First-principles data

r²SCAN+rVV10 predicts that a (100)-oriented KNdTi₂O₆ surface (space group Fm3̄m, No. 225) (remark: perhaps lowered by a distortion) has an E_surf of 1.28 J m⁻².
r²SCAN gives a (010)-oriented surface of FeAs₂ (iron diarsenide) (space group Pnnm, No. 58) (ISPIN = 1) an E_surf of 1.41 J m⁻².
r²SCAN+rVV10 gives a (011̄2)-oriented CdSn₄Te₅ surface (space group P3m1, No. 156) an E_surf of 0.38 J m⁻².
r²SCAN predicts that a (0001)-oriented Y₂Os₃In surface (space group R3̄m, No. 166) has an E_surf of 1.18 J m⁻².